Computed values

monoclinic HfO2(001) on amorphous SiO2, O atom (bonded to 2 Si at 1.57 to 1.76 Å with an angle of 133°; 2.3 Å from the defect's centre; 5.0 Å into the amorphous SiO2 from the interface) at interstitial H (charge -1; 4.7 Å into the amorphous SiO2 from the interface) in a stack
functional: r²SCAN ΔSCF on HSE06 geometries
remark: atoms' shifts narrowly missed their lab check; one small model of the interface
defect-induced shift in the O 1s binding energy of the same atom: -2.70 eV

clean, distorted cubic TaN(100) surface, O atom (bonded to C, and to Ta of the surface) of intact adsorbed acetone, surface coverage 0.65 nm⁻²
functional: PBEsol ΔSCF on r²SCAN+rVV10 geometries
remark: not checked against measurements; the thin slab distorts; the surface is metastable, as it has a lower form; the slab is probably too thin, so it may be 0.4 eV off
core-level O 1s binding-energy shift (relative to O bonded to C in gaseous acetone, after adding the adsorbate-free surface's work function): -3.63 eV